Calculated properties

CaSr3O (Pm-3m) | HSE06 | density of states within about 0.2 eV of the Fermi level 0.363 states/eV per atom
XeF4 (I4/m), +3% shear strain between [001] and [110] | DD-r²SCANH | computed smallest direct gap 8.015 eV
ordered HfSi0.5Ge0.5O4 (Cmmm) | PBEsol | energy of formation -2.86 eV/atom
SnCoAu2 (Fm-3m) | HSEsol (remark: not the ground state; doubtful: it includes the strain energy of another functional's geometry) | energy relative to the P4/mmm structure -56.75 meV/atom
LaMgSrBaTe4 (P2/m) | r2SCAN | bulk modulus 41 GPa
CdTiO3 (Pnma) | r2SCAN (remark: doubtful) | mean electron mass 0.89 m_e
UAg2F8 (I4/mmm) | PBEsol (remark: doubtful) | static permittivity 8.9
MnNiCa3O6 (R-3c), -2.4% biaxial strain parallel to (11-20) | r2SCAN (remark: not the ground state) | onset of strong absorption (10 per μm) 3.261 eV | reflectance at 589 nm 17.53 % | refractive index at 589 nm 2.440 | extinction coefficient at 589 nm 0.005 | refractive index at 193 nm 2.006 | extinction coefficient at 193 nm 0.809
Pd3CuSr2P4 (P-4m2), -1.5% biaxial strain parallel to (001) | vdW-DF-C09 (remark: doubtful) | density of states within about 0.2 eV of the Fermi level 0.331 states/eV per atom
FeWTa2 (P4/mmm), spin-unpolarized | r2SCAN | density of states within about 0.4 eV of the Fermi level 0.709 states/eV per atom
MoP2 (Pa-3) | HSE06 | density of states within about 0.4 eV of the Fermi level 0.513 states/eV per atom | spin polarisation near the Fermi level 39.33 % | largest spin moment on one atom 2.095 μB
Mn2HfCa3O9 (P-3m1), in the Sr3HfMn2O9 lattice | TASK (remark: doubtful) | mean electron mass 0.76 m_e
RuTiPb2O6 (P4/mmm) | r²SCAN+SOC | net moment 0.20 μB/atom
Ti2AlO5 (Cmcm) | MACE-MPA-0 (machine-learned potential) (remark: without LO-TO splitting) | top optical phonon 690 cm-1
PtCu3 (Pm-3m), -2% biaxial strain in the (110) plane | vdW-DF | density of states within about 0.2 eV of the Fermi level 0.381 states/eV per atom
ordered In0.875Ga0.125Se0.625S0.375 (P3m1), under 4.5 GPa pressure | PBEsol+D3(BJ) | computed band gap 0.72 eV
Cu4ZnAl (P-1) | r2SCAN | density 7.822 g/cm³ | mean distance to the nearest neighbour 2.553 Å | lattice constant a 2.681 Å | lattice constant b 4.513 Å | lattice constant c 6.676 Å | mean distance from the Al site to its 12 nearest neighbours 2.590 Å
ordered GeS0.5Se0.25Te0.25 (R3m), ordering with R3m symmetry, 20% of pairs unlike | PET-MAD-S 1.6 (machine-learned potential) | volume 23.5 Å³/atom
monoclinic NbInO4 | PBEsol | onset of strong absorption (10 per μm) 3.704 eV | reflectance at 589 nm 18.38 % | refractive index at 589 nm 2.501 | extinction coefficient at 589 nm 0.000 | refractive index at 193 nm 1.835 | extinction coefficient at 193 nm 1.251
SnCu3O4 (Pmm2) | r2SCAN (remark: doubtful: it includes the strain energy of another functional's geometry) | energy relative to the I-42m order 7.070 meV/atom
CoPt3 (P4/nmm), on the lattice of CoMn3 | r²SCAN+rVV10 (remark: doubtful) | largest spin moment on one atom 1.533 μB; vs measured: unstrained CoPt3 (L1_2 ordered, Pm-3m): ordered moment = 1.64 μB (for Co, bulk, chemically ordered, polarized neutron scattering)
TiPdHg2 (P4/mmm) | r2SCAN (remark: not the ground state; doubtful) | mean Fermi velocity 3.964 10⁵ m/s
Ir3Cu (I4/mmm) | MACE-MPA-0 (machine-learned potential) | lowest optical phonon at the zone centre (negative if imaginary) 105.9 cm⁻¹
SnZrSe2S2 (P-4), under 4.5 GPa pressure | LDA (remark: doubtful) | hole mass (harmonic mean over directions) 0.909 m_e